Computed values

CdMnSeTe [No. 8], -0.5% (001) biaxial strain / SevenNet-l3i5 (machine-learned potential) / volume: 30.5 Å³/atom
MoAg [No. 221] / PW91 (remark: doubtful) / Fermi-surface average of vF: 3.945 10⁵ m/s
AgBiSeTe [No. 160], +2.4% (11-20) biaxial strain / PBEsol / lattice parameter c: 19.50 Å / ρ: 6.700 g/cm³ / mean NN distance: 2.773 Å / minimum distance from Te to its nearest neighbors: 2.797 Å / distance from tellurium to the furthest atom in its first coordination sphere: 2.844 Å / (11-20) out-of-plane strain: -2.636 %
rutile hafnium oxide / SCAN / computed bandgap energy: 4.42 eV; vs measured: HfO2 (phase not stated): band gap = 5.93 eV
TiO2 (titanium dioxide) [No. 137] / GW (G0W0 from PBE) / computed bandgap energy: 3.81 eV; vs measured: TiO2 (tetragonal): band gap = 3.1 eV
NaAgCl2 [No. 123] / PBE0@PBE / computed minimum direct band gap: 5.322 eV
AlB5N6 [P-62m], -4.5% uniaxial strain along [1-100], other dimensions held / GFN1-xTB (tight binding) (remark: doubtful) / conduction-band effective mass: 1.16 mₑ
β-Sn [I41/amd], -1% biaxial strain in the (001) plane / PW91 / density of states within about 0.2 eV of the Fermi energy: 0.493 states/eV per atom / Fermi-surface average of vF: 12.45 10⁵ m/s / strain energy: 1.925 meV atom⁻¹ / mean in-plane stress (negative in compression): -1.177 GPa